DFT results

Crystal & Space group & System & Theory & Remark & Electron affinity χ [eV] \\
\hline
GeSb₂SeTe₃ & R3m, rhombohedral & ultrathin sheet, 1L nanosheet & rev-vdW-DF2 & doubtful & 5.24 \\
Na₂TaNbO₆(112̄0) & R3̄, rhombohedral & thickness t = 5.5 Å & DFT-PBE & - & 2.54 \\
SiGe₂N₄(010) & P2₁/m, monoclinic & thickness t = 4.5 Å & DFT-PBEsol & - & 5.53 \\
AgTlSe(010) & Pnma, orthorhombic & thickness t = 4.6 Å & PBE0@PBE & - & 2.52 \\